Formula	Space group	Theory	Result
tetragonal AgAlMg2Se4	I-42m, #121	HSE06 hybrid DFT	effective mass of electrons 0.19 m_e
tetragonal Al4CuMn	P4/mmm, #123	PBEsol+DMFT	largest persistent d-electron local moment in the paramagnet 0.289 μB; instantaneous d-shell moment (maximum over sites) 1.831 μB; quasiparticle mass enhancement 1.246